Simulation summary

With rSCAN, we obtain for neutral H at an interstitial site in cubic Li2S (48 atoms/cell) (remark: doubtful) a calculated largest Eg near the Fermi energy of 1.679 eV.

With DFT-r2SCAN, we obtain for Hf2TaMoSi2(100) (Pmn2_1, orthorhombic) (thickness t = 5.3 Å) a γ_surf of 2.87 J/m^2.

With DFT-PBEsol, we obtain for YPd5Sn (P4/mmm, tetragonal) a density of states within about 0.4 eV of the Fermi energy of 0.220 states/eV per atom.

With DFT-HSE06, we obtain for Nb substituting for Ti (site 4 of 4) in Ti8CN4 (P-4m2, tetragonal) (substitution level 1/16) an energy of substitution of 0.65 eV.

With WC, we obtain for ordered Cd0.4Zn0.6S0.6Se0.4(100) (Imm2, orthorhombic) (thickness t = 6.0 Å) an electron affinity of 3.63 eV.

Calculations on V5S4 (I4/m) with DFT-r2SCAN yield a density of states within about 0.4 eV of the Fermi energy of 0.562 states/eV per atom.

With r²SCAN+D4, we obtain for CaMgP(100) (I4/mmm, tetragonal) (thickness t = 4.1 Å) an ionization potential of 3.08 eV.

Calculations on Ni substituting for S in SO3 (P21/c) (1 in 8) with r²SCAN+rVV10 yield a calculated largest Eg near the Fermi energy of 4.001 eV and a calculated gap between the highest occupied and lowest unoccupied levels of 0.896 eV.

Calculations on MgHfSn2 (R-3m, rhombohedral) with MS-PBEl yield a calculated electronic band gap of 0.00 eV.

Calculations on Lu substituting for Ag in chalcopyrite AgInSe2 (I-42d, tetragonal) (substitution level 1/8) with DFT-r2SCAN yield an energy of substitution of -1.27 eV.

Calculations on CuZnGaSe3 (Cm, monoclinic) with DFT-r2SCAN yield a lattice parameter along the a axis of 13.15 Å, a b-axis length of 3.971 Å and a c-axis length of 5.631 Å.

With DFT (LDA), we obtain for Ge substituting for Al (site 1 of 4) in Ga4Al4N7P (Pm) (1 in 8) a calculated gap between the highest occupied and lowest unoccupied levels of 0.000 eV.

With r²SCAN+SOC, we obtain for MgScZr2(110) (P4mm, tetragonal) (thickness t = 6.7 Å) (remark: doubtful: it includes the strain energy of another functional's geometry) a γ_surf of 1.39 J/m^2.

Calculations on Cs2SeS2 (Cmc21) with DFT-HSE06 yield a lattice parameter along the a axis of 7.886 Å, a b-axis length of 11.17 Å and a c-axis length of 8.337 Å.

Calculations on a neutral Li interstitial in RbHg2F5 (Immm) (32-atom cell) with BEEF-vdW yield a calculated largest Eg near the Fermi energy of 1.620 eV and a calculated gap between the highest occupied and lowest unoccupied levels of 0.000 eV.

With MACE-MPA-0 (machine-learned potential), we obtain for SrAgO2 (C2/m, monoclinic) a V/N of 16.1 A^3/atom.

Calculations on Ca2Cu3InGa4 (P-4m2) with vdW-DF2 yield a density of states within about 0.4 eV of the Fermi energy of 0.429 states/eV per atom.

With DFT-r2SCAN, we obtain for SnTe5(100) (P2/m, monoclinic) (thickness t = 16.4 Å) a work function Φ of 5.26 eV.

With DFT-PBEsol, we obtain for WMoCr(11-20) (P3m1, trigonal) (thickness t = 8.6 Å) a work function Φ of 4.84 eV.

Calculations on Ba3Mg2As4(010) (C2/m, monoclinic) (thickness t = 9.1 Å) with DFT-r2SCAN yield an electron affinity of 2.64 eV.

Calculations on ordered Sr0.8Ca0.2Te (I4/mmm, tetragonal) with DFT-HSE06 yield a lattice parameter along the a axis of 4.696 Å, a c-axis length of 33.15 Å, a D_calc of 4.673 g cm⁻³, a nearest-neighbor distance averaged over all atoms of 3.279 Å and a shortest nearest-neighbor distance of 3.227 Å.

Calculations on LaYNiCu(110) (Amm2, orthorhombic) (thickness t = 8.5 Å) with DFT-PBEsol yield a γ_surf of 1.05 J/m^2.

With DFT-r2SCAN, we obtain for La2Zn3Ag5 (C2, monoclinic) a density of states within about 0.4 eV of the Fermi energy of 0.618 states/eV per atom.

With DFT-PBEsol, we obtain for monoclinic wolframite-type CuWO4(001) (P2/c, monoclinic) (thickness t = 10.0 Å) (remark: not the ground state) a magnetic moment of 0.16 μ_B/atom.